Computed values

| formula | symmetry | case | method | result |
|---|---|---|---|---|
| Hf6InAl | P4/mmm | - | r2SCAN meta-GGA | unit-cell parameter a 4.368 Å; length of lattice vector c 8.728 Å |
| rhombohedral Pb2AlTaO6 | R-3, #148 | - | DFT (PBEsol) | unit-cell parameter a 5.535 Å; length of lattice vector c 13.56 Å |
| Bi4Se4TeS | C2/m | - | r²SCAN+rVV10 | unit-cell parameter a 19.86 Å; b-axis lattice constant 4.170 Å; length of lattice vector c 7.208 Å; calculated density 7.354 g/cm^3; average nearest-neighbour interatomic distance 2.900 Å; lattice angle β of the conventional cell 97.09 deg |
| rhombohedral AgCu | R-3m, #166 | Ni replacing Cu (Ni_Cu) (site 2 of 3), x_Ni = 6.67% | r2SCAN meta-GGA | unit-cell parameter a 2.763 Å; length of lattice vector c 65.72 Å; average bond length at the dopant site (12 nearest neighbors) 2.615 Å; atomic volume change ΔΩ/Ω0 -0.315 % |
| WMoS2SeTe | P3m1 | - | r²SCAN+rVV10 | unit-cell parameter a 3.285 Å; length of lattice vector c 26.23 Å |
| Mg5Pt6Al | Immm | Fe substituting for Pt (13-fold site), 1 in 12 | r2SCAN meta-GGA | unit-cell parameter a 4.158 Å; b-axis lattice constant 7.061 Å; length of lattice vector c 12.46 Å; average bond length at the dopant site (13 nearest neighbors) 2.830 Å; atomic volume change ΔΩ/Ω0 0.213 % |
| rhombohedral CaNi4O8 | R-3m, #166 | - | r2SCAN meta-GGA | unit-cell parameter a 5.657 Å; length of lattice vector c 16.69 Å |
| monoclinic Ba11Sr3 | C2/m, #12 | La replacing Sr (La_Sr) (12-fold site), substituted fraction x = 1/6 | r2SCAN meta-GGA | unit-cell parameter a 22.16 Å; b-axis lattice constant 18.65 Å; length of lattice vector c 4.383 Å; average bond length at the dopant site (12 nearest neighbors) 4.312 Å; atomic volume change ΔΩ/Ω0 -2.367 % |